MACE-MPA-0 (machine-learned potential) gives AlTiMg2 (P4/mmm, No. 123) a lowest Γ-point phonon frequency excluding acoustic modes (imaginary reported as negative) of 186.3 cm⁻¹. DFT-HSE06 gives BaPdCuGa (R3m) a lowest Γ-point phonon frequency excluding acoustic modes (imaginary reported as negative) of 43.47 cm⁻¹.